Computed values

compound  symmetry  theory  remark  energy of mixing from CsPbBr3 and CsSnBr3 in the P4/mbm structure [meV/atom]
Cs2SnPbBr6  No. 83  mBEEF  doubtful: it includes the strain energy of another functional's geometry  1.374